First-principles data

| crystal | symmetry | system | method | result |
|---|---|---|---|---|
| CsHg₂InSe₄ | I222, No. 23 | - | r²SCAN+rVV10 | mean atomic volume 33.0 A^3/atom |
| PbCdSnS3 | P3m1 | -1.5% biaxial strain in the (0001) plane | DFT-HSE06 | min. optical phonon freq. at Γ (imag. as negative) 44.43 cm-1 |